Computed values

When Ir (fcc) sigma-3 (111)[1-10] symmetric tilt grain boundary containing Co (Ir substitutional site, 2.2 Å off the boundary plane, 1 solute/0.77 nm²) is calculated with r²SCAN (remark: this method missed its lab check), the E<sub>seg</sub> vs. substitutional solute in bulk Ir (E<sub>seg</sub> < 0: segregation favored) is -0.09 eV.